| formula | symmetry | system | method | remark | result |
|---|---|---|---|---|---|
| trigonal V2NiCoSb4 | P-3m1 | +1.5% biaxial strain in the (0001) plane, other dimensions held | PBEsol+DMFT | - | largest long-lived d-shell local moment in the paramagnetic state 0.866 μ_B; largest unscreened (instantaneous) d-shell local moment 2.192 μ_B; quasiparticle mass enhancement 1.653 |
| cubic PdFe2Cr | Fm-3m | - | PBEsol+DMFT | not the ground state | largest long-lived d-shell local moment in the paramagnetic state 2.027 μ_B; largest unscreened (instantaneous) d-shell local moment 2.546 μ_B |